DFT results

[DFT-r2SCAN] (0 1 0)-oriented GaAg2S3 surface (Cc), 17.9 Å slab: surface energy σ = 0.48 J/m²
[DFT-r2SCAN] (1 1 0)-oriented Sc6N5 surface (C2/m), 9.1 Å slab: surface energy σ = 2.23 J/m²
[DFT-r2SCAN] (1 0 0)-oriented SnRaLi2Se4 surface (I-42m), 7.1 Å slab: surface energy σ = 0.36 J/m²
[r2SCAN+SOC] (1 0 0)-oriented Mo4V surface (C2/m), 6.3 Å slab: surface energy σ = 3.16 J/m²
[BLYP] (1 0 0)-oriented tetragonal ReFeSr2O6 surface, 11.0 Å slab (remark: doubtful: it includes the strain energy of another functional's geometry): surface energy σ = 0.91 J/m²
[MACE-MPA-0 (machine-learned potential)] Pb3S2Te (C2/c), (010) surface, 6.5 Å film: surface energy σ = 0.32 J/m²
[DFT-r2SCAN] (1 1 0)-oriented OsSi2 surface (Cmce), 9.5 Å slab: surface energy σ = 1.68 J/m²
[DFT-PBEsol] (1 1 0)-oriented CuTi3 surface (P4/mmm), 8.1 Å slab: surface energy σ = 2.04 J/m²